First-principles data

Q: What does transition-state theory on rev-vdW-DF2//r2SCAN+rVV10 give for the reaction [CH3O3S]* + Ru(tmm)(CO)3 → [CH3O3S]Ru(tmm)(CO)2* + CO (Ru(tmm)(CO)3 = tricarbonyl(trimethylenemethane)ruthenium) at a full inhibitor layer of methanesulfonic acid (bound by MeSO3H + OH* → CH3SO3* + H2O; 3.4 per nm²) on a-SiO$_{2}$ (4.1 OH/nm²) (1.45 nm² supercell, gas pressure 10 Pa) (remark: not checked against measurements; from a constrained structure, not a true saddle; one patch of a glass that a learned potential made; the slab has a lower form; with estimated vibrations)?
A: The log10 of the site-normalised net rate (s⁻¹) at 150 °C, parallel reactions not considered is -24.0, the log10 of the site-normalised net rate (s⁻¹) at 250 °C, parallel reactions not considered is -19.7 and the log10 of the site-normalised net rate (s⁻¹) at 350 °C, parallel reactions not considered is -16.8.

Task: estimate the transition-state theory on rev-vdW-DF2//r2SCAN+rVV10 result for the reaction NH2* + Hhfac → hfac* + NH3 (Hhfac = hexafluoroacetylacetone (enol)) on a-Si$_{3}$N$_{4}$ with 4.3 NH$_{2}$/nm² and 4.3 NH/nm² (1.16 nm² supercell, gas pressure 10 Pa) (remark: this method missed its lab check on sticking probabilities; a lower path may exist; its edge-sharing tetrahedra may be unusually reactive; one patch of a glass that a learned potential made; the slab has a lower form).
Answer: log10 of the site-normalised net rate (s⁻¹) at 150 °C, parallel reactions not considered -2.8, log10 of the site-normalised net rate (s⁻¹) at 250 °C, parallel reactions not considered -2.5, log10 of the site-normalised net rate (s⁻¹) at 350 °C, parallel reactions not considered -2.3 and log10 of the site-normalised net rate (s⁻¹) at 450 °C, parallel reactions not considered -2.2

Task: estimate the transition-state theory on r2SCAN+rVV10 result for the reaction Ru(EtCp)(dmpd) → C14H19Ru* + H* (by C-H scission; Ru(EtCp)(dmpd) = (2,4-dimethylpentadienyl)(ethylcyclopentadienyl)ruthenium) at a full inhibitor layer of bis(dimethylamino)dimethylsilane (bound by SiMe2(NMe2)2 → SiC6H17N2* + ½ H2; 1.9 per nm²), less one molecule per cell, on bare Ru(0001) (1.57 nm² cell, gas at 10 Pa) (remark: not checked against measurements; an unconfirmed saddle; assumes that the H is carried off; with estimated vibrations).
Answer: log10 of the site-normalised net rate (s⁻¹) at 150 °C, parallel reactions not considered 4.2, log10 of the site-normalised net rate (s⁻¹) at 250 °C, parallel reactions not considered 4.1 and log10 of the site-normalised net rate (s⁻¹) at 350 °C, parallel reactions not considered 4.1